Simulation summary

- lithium silver beryllium phosphide (Li3AgBe4P4) in I4mm, neutral v_{P} (site 2 of 3), 24-atom cell, from the pure elements: PBEsol+D3 (remark: doubtful: it includes the strain energy of another functional's geometry) E_f 3.71 eV
- scandium indium nitride (ScInN2) in C2/m, (100)-oriented surface, 6.8 Å film: LDA electron affinity χ 2.94 eV
- gallium aluminum arsenide (GaAlAs2) in P1: HSE06 calculated largest gap near E_F 2.081 eV, calculated energy gap between occupied and unoccupied states 2.081 eV
- hafnium zirconium sulfide (HfZrS4) in C2/m, ultrathin sheet, 1 layer: PBE+D3(BJ) cleavage energy E_cl 0.40 J m⁻²
- (11-20) α-GeTe surface in R3m, 10.4 Å film: LDA electron affinity χ 4.49 eV [experiment: GeTe (R3m): electron affinity = 4.2 eV (2e+20 carriers per cm³, from Al-Al2O3-GeTe junction, tunnelling)]
- (010) intermetallic LaAu surface in Cmcm, 22.7 Å film: LDA D(E) averaged from about 0.2 eV below to about 0.2 eV above E_F 0.877 states/eV per atom
- PtNiSi2 in Pm: rev-vdW-DF2 D(E) averaged from about 0.4 eV below to about 0.4 eV above E_F 0.288 states/eV per atom
- (11-20) Al4AsPSb2 surface in R3m, 4.2 Å film: PBE specific surface energy 0.45 J m⁻²
- Mg3O12Si2Sn2Zn in R3: rigid-ion Morse (force field) arithmetic mean of the Voigt and Reuss shear moduli 70.71 GPa, polycrystalline Young's modulus (Hill) 184.7 GPa, elastic constant C11 325.4 GPa, elastic constant C12 139.0 GPa, elastic constant C13 70.75 GPa, elastic constant C33 246.6 GPa
- Ti3CN2 in C2/m, (100) surface, 4.5 Å film: r2SCAN mean nearest-neighbour (NN) spacing 2.064 Å, film thickness t from the outermost nuclear positions 3.100 Å, shortest nearest-neighbor distance 2.016 Å
- rhodium iridium oxide (Rh3IrO8) in C2/m: r2SCAN D(E) averaged from about 0.4 eV below to about 0.4 eV above E_F 0.535 states/eV per atom
- intermetallic Pt2Al3 in P-3m1, neutral v_{Al} (11-fold site), 30-atom cell, Pt-rich: TPSS (remark: doubtful: it includes the strain energy of another functional's geometry) E_f 1.21 eV